Relaxed structures from a DFT study of AlH2F adsorbed on Al/Ru-terminated RuAl(110)

They can include metastable forms and reference structures, such as a clean host or a free molecule. Learned potentials proposed many of the starting structures, and made any amorphous part.

A slab (Al33FH2Ru32), relaxed in rev-vdW-DF2 with the first 32 atoms held:
68
Lattice="10.3674 0 0 -3.4558 9.7744 0 0 0 22.5" pbc="T T F"
Ru 0.864 1.222 6
Al 3.456 1.222 6
Ru 6.048 1.222 6
Al 8.639 1.222 6
Al 0 3.665 6
Ru 2.592 3.665 6
Al 5.184 3.665 6
Ru 7.776 3.665 6
Ru -0.864 6.109 6
Al 1.728 6.109 6
Ru 4.32 6.109 6
Al 6.912 6.109 6
Al -1.728 8.553 6
Ru 0.864 8.553 6
Al 3.456 8.553 6
Ru 6.048 8.553 6
Al 0 0 8.116
Ru 2.592 0 8.116
Al 5.184 0 8.116
Ru 7.776 0 8.116
Ru -0.864 2.444 8.116
Al 1.728 2.444 8.116
Ru 4.32 2.444 8.116
Al 6.912 2.444 8.116
Al -1.728 4.887 8.116
Ru 0.864 4.887 8.116
Al 3.456 4.887 8.116
Ru 6.048 4.887 8.116
Ru -2.592 7.331 8.116
Al 0 7.331 8.116
Ru 2.592 7.331 8.116
Al 5.184 7.331 8.116
Ru 0.859 1.228 10.219
Al 3.457 1.221 10.214
Ru 6.053 1.215 10.218
Al 8.64 1.221 10.239
Al 0.004 3.67 10.21
Ru 2.591 3.667 10.211
Al 5.184 3.665 10.2
Ru 7.784 3.662 10.218
Ru -0.86 6.108 10.211
Al 1.729 6.108 10.219
Ru 4.317 6.109 10.211
Al 6.913 6.108 10.214
Ru 0.866 8.549 10.211
Al 3.453 8.548 10.209
Al -1.727 8.552 10.2
Ru 6.04 8.555 10.219
Al 10.36 0.005 12.3
Al 6.92 2.438 12.297
Ru 4.318 2.469 12.29
Ru 0.863 4.883 12.296
Al 3.435 4.902 12.343
Ru 6.023 4.881 12.29
Ru -2.565 7.336 12.29
Al 0.024 7.314 12.343
Ru 2.596 7.333 12.296
Ru -0.86 9.747 12.29
Al 5.17 0.018 12.353
Al 1.744 2.423 12.354
Ru -0.824 2.498 12.429
Al 8.617 4.893 12.353
Al 5.208 7.324 12.355
Ru 4.28 9.719 12.43
H -0.591 2.845 14.042
H 4.04 9.381 14.043
Al 8.633 1.225 14.293
F 8.626 1.241 15.953

A slab (Al33FH2Ru32), relaxed in rev-vdW-DF2 with the first 32 atoms held:
68
Lattice="10.3674 0 0 -3.4558 9.7744 0 0 0 22.5" pbc="T T F"
Ru 0.864 1.222 6
Al 3.456 1.222 6
Ru 6.048 1.222 6
Al 8.639 1.222 6
Al 0 3.665 6
Ru 2.592 3.665 6
Al 5.184 3.665 6
Ru 7.776 3.665 6
Ru -0.864 6.109 6
Al 1.728 6.109 6
Ru 4.32 6.109 6
Al 6.912 6.109 6
Al -1.728 8.553 6
Ru 0.864 8.553 6
Al 3.456 8.553 6
Ru 6.048 8.553 6
Al 0 0 8.116
Ru 2.592 0 8.116
Al 5.184 0 8.116
Ru 7.776 0 8.116
Ru -0.864 2.444 8.116
Al 1.728 2.444 8.116
Ru 4.32 2.444 8.116
Al 6.912 2.444 8.116
Al -1.728 4.887 8.116
Ru 0.864 4.887 8.116
Al 3.456 4.887 8.116
Ru 6.048 4.887 8.116
Ru -2.592 7.331 8.116
Al 0 7.331 8.116
Ru 2.592 7.331 8.116
Al 5.184 7.331 8.116
Ru 0.862 1.223 10.222
Al 3.448 1.24 10.241
Ru 6.045 1.223 10.239
Al 8.643 1.206 10.241
Ru 7.803 3.646 10.225
Al 0.016 3.668 10.242
Ru 2.615 3.702 10.169
Al 5.206 3.668 10.2
Ru -0.866 6.111 10.239
Al 1.718 6.133 10.199
Ru 4.318 6.111 10.203
Al 6.917 6.087 10.199
Ru 6.021 8.519 10.169
Al -1.748 8.554 10.242
Ru 0.833 8.575 10.225
Al 3.43 8.553 10.2
Al 1.832 2.597 12.215
Al 6.802 9.625 12.216
Ru 4.407 2.497 12.303
Al 3.471 4.912 12.326
Ru 6.068 4.874 12.292
Ru 0.882 4.993 12.304
Ru 7.753 7.23 12.303
Ru 2.567 7.348 12.292
Al 5.163 7.309 12.326
Ru 4.227 9.724 12.304
Al 5.068 0.018 12.388
Al 7.021 2.429 12.388
Al -1.676 4.788 12.388
Al -0.057 7.434 12.388
Ru 2.452 0.1 12.481
Ru -0.732 2.35 12.479
H 2.508 0.061 14.145
H -0.794 2.392 14.143
Al 0.858 1.228 14.229
F 0.857 1.233 15.89
